Calculated properties

Q: What does r2SCAN+rVV10 give for C18H20CoN4O6 in P-1?
A: The N phonon band center is 763 cm⁻¹, the H phonon band center is 1672 cm⁻¹, the Co phonon band center is 207 cm⁻¹, the C phonon band center is 874 cm⁻¹ and the O phonon band center is 462 cm⁻¹.

Q: What does r2SCAN+rVV10 give for PdGeTeS2 in C2/m?
A: The Pd phonon band center is 142 cm⁻¹, the Ge phonon band center is 196 cm⁻¹, the Te phonon band center is 125 cm⁻¹ and the S phonon band center is 251 cm⁻¹.

Task: estimate the r2SCAN+U result for Co₂O₃ in Pbca.
Answer: Co phonon band center 352 cm⁻¹ and O phonon band center 579 cm⁻¹

Q: What does r2SCAN give for ErAl3(BO3)4 in R32?
A: The Er phonon band center is 121 cm⁻¹, the Al phonon band center is 424 cm⁻¹, the B phonon band center is 920 cm⁻¹ and the O phonon band center is 555 cm⁻¹.

Q: What does r2SCAN+U give for Ba2VO4 in P21/c?
A: The Ba phonon band center is 97 cm⁻¹, the V phonon band center is 342 cm⁻¹ and the O phonon band center is 349 cm⁻¹.

Task: estimate the r2SCAN result for BaSi2O5 in C2/c.
Answer: Ba phonon band center 91 cm⁻¹, Si phonon band center 598 cm⁻¹ and O phonon band center 499 cm⁻¹

Task: estimate the r2SCAN result for ordered CuGa₀.₅Al₀.₅Se₂ in I4̄2m.
Answer: Cu phonon band center 122 cm⁻¹, Ga phonon band center 170 cm⁻¹, Al phonon band center 302 cm⁻¹ and Se phonon band center 163 cm⁻¹

Q: What does r2SCAN+rVV10 give for KPdPS4 in P42/mnm?
A: The K phonon band center is 99 cm⁻¹, the Pd phonon band center is 150 cm⁻¹, the P phonon band center is 412 cm⁻¹ and the S phonon band center is 251 cm⁻¹.